Computed values

Formula & Symmetry & Case & Method & DOS within ~0.4 eV of EF [states/eV per atom] \\
\hline
L12 TiPd₃ & Pm3̄m, cubic & Pt incorporated on the Pd sublattice, 2.08% Pt substitution & DFT-r2SCAN & 0.815 \\